Relaxed structures from a DFT study of Cd on In's site at the In core of the 90° Shockley partial in InP (F-43m)

They can include metastable forms and reference structures, such as a clean host or a free molecule. Learned potentials proposed many of the starting structures, and made any amorphous part.

The defect in the dipole's cell (CdIn287P288, charge +2, net moment 1 μB), relaxed in r2SCAN:
576
Lattice="20.4103 -20.5032 0.021 22.9027 20.5032 -0.0398 0 0 16.707" pbc="T T T"
In 23.619 -16.657 0.019
In 18.701 -13.247 0.01
P 11.416 -10.68 0.024
In 8.967 -6.367 0.018
In 30.702 -6.418 0.017
P 30.783 -3.855 0.003
P 37.7 -3.926 -0.002
P 8.891 -3.796 0.021
In 3.974 -2.986 0.014
In 1.129 0.426 0.012
P 36.882 2.931 -0.007
P 17.423 6.436 -0.008
P 24.592 6.421 -0.012
P 31.878 6.355 0.038
In 34.304 7.238 -0.006
In 19.821 7.278 -0.014
In 27.015 7.267 -0.003
P 12.649 9.811 -0.017
P 19.837 9.828 -0.003
P 27.055 9.829 -0.007
In 15.046 10.642 0.026
In 22.235 10.691 -0.013
In 29.475 10.684 0.008
P 22.187 13.248 -0.017
P 29.455 13.253 -0.012
In 17.398 14.031 -0.007
In 24.592 14.1 -0.02
P 24.467 16.658 -0.035
In 19.647 17.493 -0.031
P 3.564 -0.445 0.085
In 8.314 0.429 0.062
In 31.862 3.776 0.11
P 15.01 13.186 0.084
In 33.188 -3.082 0.285
P 33.939 -0.613 0.9
P 36.012 -0.628 1.742
In 11.571 0.665 1.916
In 12.668 -6.346 2.039
P 12.746 -3.76 1.959
P 30.046 -0.493 1.998
P 22.933 -0.433 2.041
In 25.378 0.447 1.98
In 40.866 0.444 2.045
In 6.751 3.907 2.046
In 9.05 7.311 2.031
P 17.632 -17.512 2.093
In 20.042 -16.653 2.1
P 19.916 -14.101 2.095
P 27.082 -14.055 2.072
In 15.029 -13.28 2.099
In 22.318 -13.243 2.094
P 15.037 -10.7 2.094
P 22.286 -10.687 2.085
P 29.446 -10.658 2.074
In 31.856 -9.878 2.082
In 10.21 -9.786 2.116
In 17.464 -9.84 2.092
In 24.682 -9.818 2.085
P 17.519 -7.272 2.091
P 24.72 -7.264 2.077
P 31.845 -7.346 2.086
P 10.226 -7.196 2.106
In 19.945 -6.416 2.083
In 27.117 -6.413 2.078
P 20.095 -3.854 2.08
P 27.224 -3.857 2.066
P 5.239 -3.817 2.112
In 36.519 -3.14 2.101
In 15.256 -2.971 2.05
In 22.521 -2.974 2.067
In 29.621 -3.033 2.086
In 7.658 -2.923 2.141
P 15.731 -0.456 2.079
In 4.824 0.433 2.138
In 18.162 0.409 2.064
P 4.402 2.973 2.079
P 18.46 2.966 2.055
P 25.694 2.993 2.053
P 11.385 3.153 2.056
In 35.545 3.712 2.079
In 20.867 3.845 2.061
In 28.153 3.823 2.067
In 13.799 3.964 2.079
P 35.506 6.309 2.069
P 20.99 6.402 2.075
P 28.234 6.389 2.078
P 13.824 6.49 2.083
In 30.67 7.229 2.131
In 16.239 7.272 2.082
In 23.394 7.277 2.076
P 16.243 9.813 2.109
P 23.433 9.836 2.078
P 30.7 9.812 2.096
In 18.637 10.666 2.087
In 25.845 10.695 2.079
P 18.59 13.216 2.09
P 25.818 13.258 2.072
In 20.977 14.086 2.074
In 28.234 14.121 2.078
P 20.848 16.642 2.058
In 23.235 17.508 2.053
P 22.867 20.056 2.058
In 34.228 -6.531 2.218
P 33.031 2.883 2.248
P 7.306 -0.371 2.258
P 34.169 -3.995 2.407
In 32.351 0.416 2.644
P 12.35 -0.489 4.008
In 28.824 0.43 4.031
In 37.095 0.424 3.992
In 11.603 -2.978 4.11
P 26.437 -0.437 4.117
P 39.579 -0.439 4.061
In 21.755 0.435 4.14
P 14.924 3.005 4.141
P 22.056 2.984 4.146
P 36.853 2.966 4.149
In 39.294 3.831 4.133
In 17.327 3.853 4.148
In 24.484 3.854 4.142
P 10.243 6.535 4.133
P 24.452 16.65 4.145
In 19.647 17.525 4.134
P 21.239 -17.526 4.187
In 23.632 -16.661 4.191
P 16.278 -14.113 4.182
P 23.509 -14.11 4.183
In 18.697 -13.257 4.181
In 25.896 -13.243 4.178
P 11.418 -10.693 4.196
P 18.678 -10.697 4.175
P 25.853 -10.695 4.172
In 28.244 -9.856 4.167
In 13.834 -9.794 4.175
In 21.09 -9.838 4.173
P 21.141 -7.279 4.165
P 28.247 -7.318 4.168
P 13.864 -7.207 4.157
In 30.66 -6.581 4.181
In 16.314 -6.392 4.174
In 23.545 -6.406 4.164
In 9.022 -6.276 4.199
P 30.641 -4.061 4.159
P 37.711 -3.901 4.202
P 16.428 -3.823 4.172
P 23.684 -3.849 4.154
P 9.047 -3.662 4.209
In 3.952 -2.992 4.19
In 18.896 -2.986 4.16
In 26.089 -2.983 4.151
P 3.591 -0.444 4.192
P 19.305 -0.443 4.172
In 1.168 0.429 4.161
In 14.73 0.459 4.192
P 29.348 2.948 4.177
P 7.86 3.109 4.167
In 10.213 4.016 4.18
P 31.874 6.346 4.242
P 17.404 6.402 4.17
P 24.602 6.415 4.157
In 34.307 7.222 4.164
In 12.645 7.326 4.167
In 19.805 7.258 4.162
In 27.024 7.274 4.162
P 19.829 9.811 4.171
P 27.072 9.843 4.163
P 12.639 9.855 4.17
In 15.054 10.628 4.205
In 22.226 10.68 4.166
In 29.495 10.716 4.176
P 22.181 13.237 4.162
P 29.503 13.3 4.162
In 17.4 14.048 4.184
In 24.584 14.093 4.158
In 31.846 3.767 4.331
P 15.03 13.163 4.26
In 8.349 0.6 4.423
In 32.928 -3.119 4.485
P 32.252 -0.631 5.123
In 10.836 0.633 5.71
P 30.172 -0.627 5.941
P 36.131 -0.502 6.137
P 17.532 -7.269 6.248
P 20.103 -3.857 6.237
In 29.583 -3.119 6.232
In 22.527 -2.979 6.242
P 22.922 -0.437 6.229
In 40.836 0.429 6.15
In 25.338 0.461 6.227
P 18.47 2.974 6.243
P 25.672 3.003 6.24
P 11.421 3.074 6.193
In 20.885 3.845 6.239
In 13.796 3.919 6.212
In 28.117 3.852 6.236
P 20.991 6.402 6.25
P 13.829 6.455 6.236
In 9.048 7.316 6.237
In 23.398 7.268 6.246
P 25.805 13.239 6.245
In 20.979 14.096 6.247
In 28.219 14.094 6.246
P 20.844 16.654 6.226
In 23.233 17.52 6.231
P 22.874 20.071 6.2
P 17.607 -17.524 6.265
In 20.024 -16.668 6.271
P 19.905 -14.113 6.271
P 27.078 -14.055 6.284
In 22.309 -13.255 6.271
In 15.073 -13.238 6.271
P 15.055 -10.671 6.26
P 22.279 -10.698 6.264
P 29.444 -10.651 6.263
In 31.85 -9.855 6.286
In 10.213 -9.79 6.284
In 17.481 -9.831 6.262
In 24.673 -9.829 6.258
P 24.708 -7.276 6.255
P 31.845 -7.32 6.294
P 10.23 -7.199 6.283
In 19.956 -6.416 6.251
In 27.106 -6.441 6.258
In 12.671 -6.342 6.269
P 5.207 -3.852 6.272
P 27.189 -3.89 6.251
P 12.741 -3.749 6.28
In 15.245 -2.96 6.282
In 36.513 -3.048 6.274
In 7.614 -2.946 6.281
In 4.655 0.43 6.328
In 18.14 0.43 6.273
P 4.382 2.981 6.274
In 35.64 3.836 6.279
In 6.739 3.904 6.28
P 28.223 6.411 6.258
P 35.556 6.396 6.255
In 16.234 7.266 6.26
In 30.657 7.256 6.306
P 16.243 9.808 6.292
P 23.431 9.826 6.252
P 30.696 9.83 6.271
In 18.639 10.656 6.26
In 25.843 10.679 6.251
P 18.599 13.204 6.263
In 34.239 -6.52 6.363
P 7.042 -0.442 6.369
P 15.665 -0.41 6.371
P 33.217 2.937 6.429
P 34.194 -3.978 6.481
In 33.848 0.463 6.819
P 10.683 -0.432 8.087
P 26.633 -0.428 8.239
In 29.124 0.438 8.181
In 37.372 0.4 8.17
In 28.267 -9.797 8.347
P 21.141 -7.272 8.343
P 13.896 -7.25 8.333
P 28.301 -7.248 8.35
In 16.337 -6.421 8.341
In 23.548 -6.401 8.343
P 16.483 -3.86 8.329
P 23.694 -3.84 8.332
In 18.932 -3.004 8.333
In 26.1 -2.956 8.332
In 11.292 -2.948 8.281
P 19.353 -0.465 8.314
P 39.763 -0.454 8.286
In 21.764 0.44 8.311
P 36.881 2.931 8.347
P 7.935 2.992 8.342
P 22.062 2.987 8.33
P 29.382 2.978 8.304
P 14.947 3.14 8.333
In 39.297 3.843 8.328
In 10.273 3.937 8.284
In 17.368 3.897 8.334
In 24.484 3.867 8.33
P 17.425 6.437 8.348
P 24.592 6.421 8.34
P 10.25 6.471 8.308
In 34.304 7.237 8.347
In 12.649 7.282 8.325
In 19.825 7.28 8.341
In 27.016 7.265 8.349
P 12.647 9.815 8.336
P 27.052 9.826 8.346
In 22.235 10.691 8.341
P 22.186 13.248 8.337
P 29.446 13.245 8.342
In 17.398 14.032 8.346
In 24.59 14.1 8.334
P 24.463 16.657 8.319
In 19.648 17.494 8.323
P 21.222 -17.527 8.365
In 23.611 -16.656 8.376
P 16.282 -14.102 8.364
P 23.508 -14.1 8.363
In 18.703 -13.252 8.362
In 25.884 -13.194 8.356
P 11.416 -10.682 8.378
P 18.679 -10.691 8.353
P 25.87 -10.648 8.35
In 13.843 -9.824 8.355
In 21.091 -9.833 8.352
In 8.957 -6.381 8.373
In 30.701 -6.415 8.37
P 30.783 -3.852 8.356
P 37.7 -3.926 8.351
P 8.867 -3.814 8.377
In 3.969 -2.986 8.37
P 3.558 -0.446 8.44
In 1.125 0.425 8.366
In 8.236 0.432 8.434
P 31.878 6.354 8.391
P 19.837 9.829 8.351
In 15.045 10.642 8.38
In 29.472 10.678 8.362
P 15.01 13.186 8.437
In 14.638 0.634 8.466
In 31.862 3.776 8.463
In 33.189 -3.081 8.638
P 33.939 -0.612 9.254
In 11.929 0.642 9.999
P 36.012 -0.628 10.096
P 12.748 -3.75 10.3
In 25.393 0.449 10.327
P 17.631 -17.513 10.448
P 27.079 -14.057 10.428
P 15.037 -10.702 10.449
P 22.286 -10.687 10.441
P 29.444 -10.657 10.427
In 31.852 -9.873 10.434
In 17.466 -9.849 10.442
In 24.681 -9.817 10.442
P 17.526 -7.282 10.436
P 24.719 -7.263 10.433
P 31.844 -7.341 10.439
In 19.95 -6.422 10.433
In 27.116 -6.411 10.434
In 12.671 -6.338 10.391
P 20.105 -3.86 10.427
P 27.224 -3.854 10.421
In 15.264 -2.979 10.393
In 22.528 -2.975 10.417
In 29.621 -3.032 10.441
P 15.842 -0.462 10.41
P 30.044 -0.492 10.352
P 22.954 -0.434 10.381
In 18.251 0.434 10.406
In 40.867 0.444 10.401
P 4.394 2.973 10.435
P 18.488 2.983 10.421
P 25.699 2.995 10.408
P 11.416 3.097 10.386
In 35.544 3.711 10.433
In 28.157 3.825 10.42
In 6.745 3.904 10.403
In 20.894 3.856 10.42
In 13.787 3.984 10.429
P 35.506 6.308 10.423
P 20.997 6.41 10.43
P 28.236 6.391 10.432
P 13.836 6.504 10.431
In 9.047 7.311 10.384
In 16.249 7.279 10.441
In 23.401 7.281 10.43
P 23.435 9.839 10.431
P 30.702 9.813 10.45
In 18.64 10.669 10.442
In 25.847 10.695 10.433
P 18.591 13.219 10.444
P 25.816 13.258 10.426
In 20.978 14.088 10.429
In 28.231 14.119 10.433
P 20.848 16.643 10.413
In 23.235 17.509 10.408
P 22.87 20.057 10.417
In 20.04 -16.654 10.457
P 19.915 -14.101 10.451
In 15.029 -13.282 10.454
In 22.317 -13.243 10.451
In 10.212 -9.784 10.47
P 10.23 -7.194 10.459
P 5.234 -3.821 10.467
In 36.519 -3.14 10.454
In 7.652 -2.928 10.502
In 4.806 0.431 10.503
In 30.672 7.231 10.484
P 16.247 9.818 10.463
In 34.228 -6.529 10.572
P 7.276 -0.382 10.634
P 33.03 2.883 10.601
P 34.169 -3.994 10.761
In 32.35 0.416 10.999
P 12.374 -0.454 12.269
In 37.094 0.425 12.346
P 39.578 -0.439 12.415
In 28.824 0.431 12.387
P 21.238 -17.526 12.543
In 23.632 -16.661 12.549
P 16.277 -14.113 12.536
P 23.509 -14.109 12.539
In 18.697 -13.256 12.536
In 25.896 -13.243 12.533
P 18.678 -10.696 12.53
P 25.853 -10.694 12.527
In 28.244 -9.855 12.521
In 13.833 -9.791 12.528
In 21.089 -9.837 12.528
P 21.14 -7.277 12.521
P 28.246 -7.318 12.522
P 13.864 -7.203 12.509
In 30.659 -6.581 12.536
In 16.319 -6.404 12.514
In 23.543 -6.403 12.519
P 30.64 -4.06 12.513
P 16.442 -3.841 12.503
P 23.683 -3.846 12.51
In 3.953 -2.993 12.547
In 18.906 -2.992 12.506
In 26.088 -2.98 12.507
In 11.628 -2.931 12.454
P 19.37 -0.456 12.505
P 26.435 -0.434 12.475
In 1.169 0.43 12.523
In 14.758 0.434 12.514
In 21.8 0.437 12.488
P 29.349 2.949 12.532
P 14.929 2.993 12.473
P 22.068 2.988 12.507
P 36.852 2.966 12.503
P 7.873 3.097 12.512
In 17.325 3.849 12.511
In 39.293 3.831 12.488
In 24.492 3.858 12.499
In 10.231 3.993 12.488
P 17.409 6.401 12.526
P 24.607 6.419 12.512
P 10.248 6.52 12.472
In 34.307 7.223 12.518
In 12.644 7.332 12.511
In 19.808 7.259 12.519
In 27.029 7.278 12.516
P 19.831 9.811 12.525
P 27.076 9.847 12.517
P 12.638 9.86 12.519
In 22.227 10.681 12.521
In 29.499 10.721 12.529
P 22.182 13.238 12.516
P 29.509 13.305 12.515
In 17.4 14.049 12.538
In 24.584 14.094 12.512
P 24.453 16.65 12.5
In 19.647 17.526 12.488
P 11.418 -10.691 12.55
In 9.03 -6.265 12.551
P 37.711 -3.9 12.556
P 9.066 -3.651 12.557
P 3.591 -0.444 12.564
P 31.874 6.347 12.597
In 15.054 10.63 12.558
P 15.03 13.165 12.613
In 31.846 3.768 12.685
In 32.927 -3.119 12.839
In 8.363 0.587 12.776
P 32.25 -0.631 13.478
In 10.88 0.663 13.995
P 30.17 -0.627 14.297
P 36.129 -0.502 14.491
In 40.834 0.43 14.505
P 11.427 3.096 14.529
In 13.805 3.927 14.542
P 17.608 -17.523 14.619
In 20.025 -16.667 14.627
P 19.905 -14.11 14.627
P 27.085 -14.06 14.634
In 22.309 -13.253 14.626
In 15.072 -13.235 14.625
P 15.054 -10.668 14.613
P 22.278 -10.695 14.619
P 29.448 -10.659 14.613
In 31.852 -9.858 14.639
In 10.215 -9.784 14.638
In 17.48 -9.826 14.616
In 24.673 -9.827 14.612
P 17.528 -7.264 14.603
P 24.706 -7.274 14.61
P 31.845 -7.322 14.648
P 10.234 -7.193 14.635
In 19.952 -6.412 14.606
In 27.106 -6.441 14.613
In 12.672 -6.325 14.619
P 20.099 -3.853 14.594
P 27.188 -3.889 14.607
P 5.218 -3.849 14.625
P 12.75 -3.731 14.628
In 29.582 -3.12 14.587
In 15.268 -2.977 14.616
In 22.524 -2.976 14.598
In 36.512 -3.048 14.628
In 7.628 -2.948 14.628
P 15.759 -0.469 14.613
P 22.922 -0.434 14.599
In 18.185 0.407 14.585
In 25.338 0.462 14.589
P 4.393 2.979 14.626
P 18.463 2.965 14.605
P 25.674 3.005 14.599
In 20.873 3.842 14.596
In 35.639 3.837 14.633
In 6.753 3.898 14.624
In 28.118 3.854 14.593
P 20.992 6.4 14.605
P 28.224 6.414 14.613
P 35.556 6.397 14.609
P 13.83 6.465 14.575
In 9.056 7.306 14.578
In 16.235 7.27 14.612
In 23.399 7.268 14.6
P 16.244 9.812 14.644
P 23.433 9.827 14.606
P 30.698 9.834 14.625
In 18.641 10.657 14.613
In 25.845 10.681 14.605
P 18.599 13.206 14.616
P 25.809 13.242 14.599
In 20.98 14.096 14.601
In 28.224 14.097 14.599
P 20.845 16.654 14.58
In 23.233 17.52 14.585
P 22.871 20.071 14.558
In 34.239 -6.52 14.717
P 7.072 -0.443 14.737
In 4.679 0.429 14.692
In 30.658 7.259 14.66
P 34.193 -3.979 14.835
P 33.217 2.938 14.783
In 33.847 0.463 15.173
P 10.841 -0.37 16.462
In 29.12 0.438 16.538
In 37.37 0.4 16.524
In 11.32 -2.922 16.647
P 39.76 -0.454 16.639
P 26.628 -0.428 16.602
In 10.266 3.946 16.613
P 21.228 -17.526 16.718
P 16.282 -14.1 16.718
P 23.512 -14.1 16.715
In 25.888 -13.195 16.705
P 18.676 -10.685 16.709
P 25.873 -10.649 16.702
In 13.842 -9.819 16.707
In 21.089 -9.829 16.706
In 28.271 -9.802 16.697
P 21.137 -7.267 16.699
P 28.302 -7.252 16.702
P 13.894 -7.244 16.684
In 16.335 -6.414 16.699
In 23.545 -6.399 16.698
P 16.477 -3.856 16.692
P 23.69 -3.838 16.689
In 18.925 -2.996 16.689
In 26.097 -2.956 16.687
P 19.33 -0.457 16.686
In 21.743 0.439 16.677
Cd 15.015 0.679 16.684
P 7.941 2.986 16.692
P 22.054 2.985 16.685
P 29.382 2.978 16.659
P 14.897 3.151 16.675
In 39.297 3.845 16.682
In 17.317 3.896 16.684
In 24.476 3.867 16.686
P 10.254 6.477 16.66
In 12.658 7.277 16.674
